Calculated properties

Zn2Ti3O8 in C2/m | evGW0@PBEsol | calculated widest gap near the Fermi level: 4.795 eV | calculated gap between filled and empty levels: 4.795 eV
Cs₃MnO₃ in #1 | GW (G0W0 from r2SCAN) | calculated widest gap near the Fermi level: 3.068 eV | calculated gap between filled and empty levels: 3.068 eV
NaBiHf₂O₆ in #12 | DD-r2SCANH | calculated widest gap near the Fermi level: 5.367 eV | calculated gap between filled and empty levels: 5.367 eV
KTeOF₃ in #4 | RS-DDH | calculated widest gap near the Fermi level: 8.325 eV | calculated gap between filled and empty levels: 8.325 eV
Ga2B5N6As in Cm, neutral B vacancy (site 3 of 5), 42-atom cell | HSE06 (remark: doubtful) | calculated widest gap near the Fermi level: 0.366 eV
SnF₃ in #15 | HSE06 | calculated widest gap near the Fermi level: 4.802 eV | calculated gap between filled and empty levels: 4.802 eV
La₂YLuO₆ in #14 | DD-PBE0 | calculated widest gap near the Fermi level: 6.897 eV | calculated gap between filled and empty levels: 6.897 eV
ZnN₆ in #5, V_{N}× (site 8 of 8), 42-atom simulation cell | r2SCAN (remark: doubtful) | calculated widest gap near the Fermi level: 1.493 eV